Computed values

Task: estimate the r²SCAN result for Ca3ZnAl (space group Cmcm, #63).
Answer: Bader volume averaged over Ca sites 18.1 Å3, Bader volume averaged over Zn sites 42.0 Å3 and Bader volume averaged over Al sites 46.9 Å3

Task: estimate the r²SCAN result for Y6AtO12 (space group R-3, #148).
Answer: V/N 14 Å3/atom

Q: What does r²SCAN give for ZrNiP2 (space group P4/nmm, #129) (remark: metallic, and in good metals electrons carry most of the heat)?
A: The electronic part of the thermal conductivity at 300 K derived from the electrical resistivity via the W–F law is 28 W/(m K), the B/G is 1.98, the longitudinal acoustic velocity is 6.68 km s⁻¹, the transverse speed of sound is 3.67 km s⁻¹, the mean sound speed is 4.09 km s⁻¹, the Debye temperature θD is 500 K and the κph,min is 1.3 W/(m K).

Task: estimate the r²SCAN result for MgPtIn4 (space group I4/mcm, #140).
Answer: size of the In NMR quadrupolar coupling CQ 102 MHz and highest In NQR frequency 16.4 MHz